DFT results

Compound  Symmetry  Theory  Result
Ba3 O5 Te1 Yb2  #123  DFT-r2SCAN  number of 5p electrons per barium atom in filled states 5.9; occupied Ba 5p band center relative to the valence band maximum -12.29 eV; number of 5d electrons per ytterbium atom in filled states 1.3; occupied Yb 5d band center relative to the valence band maximum -3.10 eV; number of 4f electrons per ytterbium atom in filled states 13.1; occupied Yb 4f band center relative to the valence band maximum -1.86 eV
Ir3 Y7  #186  DFT-r2SCAN  mean Bader basin volume V_Bader of Y 20.7 Å3; mean Bader basin volume V_Bader of Ir 38.7 Å3
Cu4BiP10  R3m  DFT-r2SCAN  reflectance at a wavelength of 450 nm 41 %; reflectance at a wavelength of 550 nm 38 %; reflectance at a wavelength of 633 nm 39 %; reflectance at a wavelength of 650 nm 39 %
Ge1 Pd2 Pt1  #123  DFT-r2SCAN  E_form -0.32 eV/atom
Ag6TeO6  R-3  DFT-r2SCAN  elastic stiffness C11 106 GPa; elastic stiffness C12 53.0 GPa; elastic stiffness C13 63.9 GPa; elastic stiffness C33 68.0 GPa; elastic stiffness C44 24.0 GPa; elastic stiffness C14 17.2 GPa
MgVCu4Al2  P4/mmm  DFT-r2SCAN  magnetic moment per atom 0.00 μB/atom
Ba2 Ga1 O1 Sb1  #11  r²SCAN+rVV10  mean Bader basin volume V_Bader of Ba 29.3 Å3; mean Bader basin volume V_Bader of Ga 26.4 Å3; mean Bader basin volume V_Bader of Sb 46.8 Å3; mean Bader basin volume V_Bader of O 17.4 Å3
MnNi5Al4  P4/mmm  DFT-r2SCAN  ε2 at 0.5 eV excluding the intraband (Drude) term 42; ε2 at 0.75 eV excluding the intraband (Drude) term 19; ε2 at 1 eV excluding the intraband (Drude) term 21; ε2 at 1.25 eV excluding the intraband (Drude) term 16; ε2 at 1.5 eV excluding the intraband (Drude) term 10; ε2 at 2 eV excluding the intraband (Drude) term 8.7
Nb6Pd5Au  Immm  DFT-r2SCAN  optical absorption per unit volume of a small spherical particle in water between 400 and 700 nm 16 μm²/μm³; optical absorption per unit volume of a small spherical particle in water between 700 and 1350 nm 3.5 μm²/μm³
As1 Cl1 O1  #14  r²SCAN+rVV10  valence-band hole effective mass at an angle of 2° to c 0.40 m0; hole effective mass along the b axis 1.4 m0; hole effective mass at 2° from the normal to the bc plane 4.9 m0
Cl4 H2 Ni5 O16 Se6  #15  r²SCAN+U shifted to the HSE06 gap  n (λ = 589 nm, E at 8° to c) 1.80; refractive index at 589 nm nearly parallel to a* 1.91; refractive index along the b axis at 589 nm 1.92
C1 Co2 Ge1 La2 Sn1  #8  DFT-HSE06  calculated band gap Eg 0.00 eV
La2Ru3Sn5  Ibam  DFT-r2SCAN  average net Bader charge per La atom 1.49 e; average net Bader charge per Ru atom -0.88 e; average net Bader charge per Sn atom -0.07 e
Al1 Ca2 Cu2  #71  DFT-r2SCAN  shear modulus G 28.7 GPa; Young's modulus 72.9 GPa; Poisson ratio 0.27; crystal density 3.70 g/cm³; K 52.4 GPa; universal elastic anisotropy (AU) 0.72
Ga8 Mg1 Ni4  #139  DFT-r2SCAN  mean atomic volume 13.9 Å^3/atom
Br2 Er1 H1  #160  r²SCAN+rVV10  hole effective mass in the ab plane 1.6 m0; c-axis hole effective mass 0.85 m0
Ag3 Na1 O2  #72  DFT-r2SCAN  shear modulus G 15.7 GPa; Young's modulus 43.8 GPa; Poisson ratio 0.39; crystal density 6.61 g/cm³; K 67.8 GPa; universal elastic anisotropy (AU) 0.55
SrCdInGa2  I-4m2  DFT-r2SCAN  unscreened Drude plasma energy 4.78 eV; unscreened plasma energy (minimum over polarisation directions) 3.65 eV; energy of the lowest plasmon mode 11.51 eV; solar absorptivity of the opaque material 41 %; T_lum (film thickness 10 nm) 15 %; width of the photon-energy range with hyperbolic dispersion 0.06 eV
Na2MgSi  P63/mmc  DFT-r2SCAN  calculated band gap Eg 0.22 eV
Pt3 Sb4 U3  #220  DFT-r2SCAN  EFG tensor eigenvalue Vzz for Sb -17.7 ×10²¹ V/m²; asymmetry parameter η of the Sb EFG tensor 0.01; Sb quadrupolar coupling constant CQ (absolute value) 232 MHz; highest ν_NQR(Sb) 69.7 MHz
Ca2 Fe1 Mg1 O12 Si4  #5  r²SCAN+U  me* 10.00 m0
C₁₅H₁₈NOP  #4  r²SCAN+rVV10 shifted to the HSE06 gap  refractive index at 589 nm normal to the bc plane 1.79; refractive index along the b axis at 589 nm 1.79; refractive index along the c axis at 589 nm 1.90
F5 Fe2 O2  #74  DFT-HSE06  calculated band gap Eg 0.85 eV
B2 Cs3 O6 Sr1  #164  DFT-HSE06  magnitude of the largest O magnetic moment within atomic spheres 0.12 Bohr magnetons